1. a-InGaZnO4 at a low density of 5.53 g/cm³, O atom (bonded to 2 In and 2 Zn at 1.91 to 2.25 Å), quenched structure 1, no defects: HSE06 on r2SCAN geometries (remark: such values missed their lab check; a learned potential made the glass; the sign means little, as η is near 1) nuclear quadrupole coupling constant C_Q of ¹⁷O -1.94 MHz
2. a-In–Ga–Zn–O with cation ratio In:Ga:Zn = 2:3:1, O atom (bonded to 1 In and 2 Ga; 2.45 Å from the defect) at interstitial H (charge -1; as H on metal; nearest metals Ga at 1.6 Å, Zn at 1.7 Å, Ga at 2.5 Å, Ga at 3.0 Å and In at 3.0 Å): LAK on r2SCAN geometries (remark: such values missed their lab check; a learned potential made the glass; usually not the lowest form at this charge; includes a lasting rearrangement of the glass) nuclear quadrupole coupling constant C_Q of ¹⁷O 5.33 MHz
3. a-In–Ga–Zn–O with cation ratio In:Ga:Zn = 2:2:1, O atom (bonded to 1 In, 1 Ga and 1 Zn; 2.84 Å from the defect) at interstitial H (charge +1; as a hydroxyl; nearest metals Ga at 2.4 Å, In at 2.5 Å, Ga at 2.7 Å, Ga at 2.8 Å and In at 3.2 Å): LAK on r2SCAN geometries (remark: such values missed their lab check; a learned potential made the glass; the sign means little, as η is near 1) nuclear quadrupole coupling constant C_Q of ¹⁷O 4.59 MHz
4. a-In–Ga–Zn–O with cation ratio In:Ga:Zn = 3:1:2, O atom (bonded to 1 In, 1 Ga and 1 Zn; 3.26 Å from the defect) at an O vacancy holding one H (charge +1; as H on metal; the missing O was bonded to 3 In; nearest metals In at 2.1 Å, In at 2.2 Å, In at 2.6 Å, Zn at 3.3 Å and Zn at 3.5 Å): LAK on r2SCAN geometries (remark: such values missed their lab check; a learned potential made the glass) nuclear quadrupole coupling constant C_Q of ¹⁷O 4.70 MHz
5. a-In–Ga–Zn–O with cation ratio In:Ga:Zn = 4:2:3, O atom (bonded to 2 Ga and 2 Zn; 2.99 Å from the defect) at an O vacancy (charge 0; the missing O was bonded to 2 In and 2 Zn; nearest metals In at 1.7 Å, In at 2.2 Å, Zn at 2.2 Å, Zn at 2.6 Å and In at 3.4 Å): r²SCAN (remark: such values missed their lab check; a learned potential made the glass) nuclear quadrupole coupling constant C_Q of ¹⁷O 2.86 MHz, EFG asymmetry parameter η 0.69
6. a-GaZnO (Ga:Zn = 1:2), O atom (bonded to 1 Ga and 3 Zn; 3.12 Å from the defect) at interstitial H (charge +1; as a hydroxyl; nearest metals Zn at 2.5 Å, Zn at 2.7 Å, Zn at 2.8 Å, Ga at 2.8 Å and Ga at 3.1 Å): LAK on r2SCAN geometries (remark: such values missed their lab check; a learned potential made the glass; includes a lasting rearrangement of the glass) nuclear quadrupole coupling constant C_Q of ¹⁷O -3.14 MHz
7. glassy Ga2O3, O atom (bonded to 3 Ga; 3.71 Å from the defect) at interstitial H (charge +1; as a hydroxyl; nearest metals Ga at 2.4 Å, Ga at 2.5 Å, Ga at 2.6 Å, Ga at 2.6 Å and Ga at 2.7 Å): HSE06 on r2SCAN geometries (remark: such values missed their lab check; a learned potential made the glass) nuclear quadrupole coupling constant C_Q of ¹⁷O 5.90 MHz
8. a-In–Ga–Zn–O with cation ratio In:Ga:Zn = 1:4:1, O atom (bonded to 1 In and 2 Ga at 1.90 to 2.20 Å), quenched structure 1, no defects: LAK on r2SCAN geometries (remark: such values missed their lab check; a learned potential made the glass) nuclear quadrupole coupling constant C_Q of ¹⁷O 5.32 MHz
9. a-In–Ga–Zn–O with cation ratio In:Ga:Zn = 4:1:1, O atom (bonded to 2 In and 1 Zn; 3.72 Å from the defect) at an O vacancy holding two H (charge +2; as one H on metal and a hydroxyl; the missing O was bonded to 3 In and 1 Zn; nearest metals Zn at 1.9 Å, In at 2.1 Å, In at 2.2 Å, In at 2.4 Å and In at 3.6 Å): LAK on r2SCAN geometries (remark: such values missed their lab check; a learned potential made the glass) nuclear quadrupole coupling constant C_Q of ¹⁷O 4.00 MHz
10. a-InGaO (In:Ga = 1:1), O atom (bonded to 2 In and 1 Ga; to 2 In and 2 Ga without the defect; 2.64 Å from the defect) at an O vacancy (charge 0; the missing O was bonded to 4 In; nearest metals In at 1.7 Å, In at 2.1 Å, In at 2.5 Å, In at 2.6 Å and Ga at 3.8 Å): r²SCAN (remark: such values missed their lab check; a learned potential made the glass; includes a lasting rearrangement of the glass; the sign means little, as η is near 1) nuclear quadrupole coupling constant C_Q of ¹⁷O -1.27 MHz, EFG asymmetry parameter η 0.99
11. a-In–Ga–Zn–O with cation ratio In:Ga:Zn = 5:1:3, O atom (bonded to 1 Ga and 2 Zn; to 1 In, 1 Ga and 2 Zn without the defect; 2.96 Å from the defect) at interstitial H (charge -1; as H on metal; nearest metals Zn at 1.6 Å, Zn at 1.7 Å, Zn at 2.9 Å, In at 2.9 Å and Ga at 3.0 Å): HSE06 on r2SCAN geometries (remark: such values missed their lab check; a learned potential made the glass; usually not the lowest form at this charge) nuclear quadrupole coupling constant C_Q of ¹⁷O -2.45 MHz
12. a-InZnO (In:Zn = 1:3), O atom (bonded to 1 In and 3 Zn at 1.98 to 2.14 Å), quenched structure 4, no defects: LAK on r2SCAN geometries (remark: such values missed their lab check; a learned potential made the glass) nuclear quadrupole coupling constant C_Q of ¹⁷O -2.28 MHz
13. a-In–Ga–Zn–O with cation ratio In:Ga:Zn = 1:1:4, O atom (bonded to 1 Ga and 3 Zn; 2.92 Å from the defect) at an O vacancy holding two H (charge 0; as two H on metals; the missing O was bonded to 4 Zn; nearest metals Zn at 1.9 Å, Zn at 2.0 Å, Zn at 2.1 Å, Zn at 2.1 Å and Zn at 3.7 Å): HSE06 on r2SCAN geometries (remark: such values missed their lab check; a learned potential made the glass; includes a lasting rearrangement of the glass) nuclear quadrupole coupling constant C_Q of ¹⁷O -1.07 MHz
14. a-InGaO (In:Ga = 1:5), O atom (bonded to 3 Ga; 3.94 Å from the defect) at interstitial H (charge +1; as a hydroxyl; nearest metals Ga at 2.4 Å, Ga at 2.5 Å, In at 2.5 Å, Ga at 2.8 Å and Ga at 2.9 Å): r²SCAN (remark: such values missed their lab check; a learned potential made the glass) nuclear quadrupole coupling constant C_Q of ¹⁷O 6.16 MHz, EFG asymmetry parameter η 0.65
15. a-In–Ga–Zn–O with cation ratio In:Ga:Zn = 3:1:1, O atom (bonded to 3 In and 1 Zn; 3.09 Å from the defect) at an O vacancy holding two H (charge +2; as one H on metal and a hydroxyl; the missing O was bonded to 2 In and 2 Zn; nearest metals In at 2.0 Å, Zn at 2.2 Å, In at 2.4 Å, Zn at 2.7 Å and Zn at 3.1 Å): HSE06 on r2SCAN geometries (remark: such values missed their lab check; a learned potential made the glass) nuclear quadrupole coupling constant C_Q of ¹⁷O 3.42 MHz
16. a-In–Ga–Zn–O with cation ratio In:Ga:Zn = 1:2:1, O atom (bonded to 1 In, 2 Ga and 1 Zn; to 2 Ga and 1 Zn without the defect; 3.51 Å from the defect) at an O vacancy (charge 0; the missing O was bonded to 3 Ga; nearest metals Ga at 1.6 Å, Ga at 1.8 Å, Ga at 2.4 Å, Zn at 2.7 Å and Ga at 3.5 Å): LAK on r2SCAN geometries (remark: such values missed their lab check; a learned potential made the glass) nuclear quadrupole coupling constant C_Q of ¹⁷O 1.40 MHz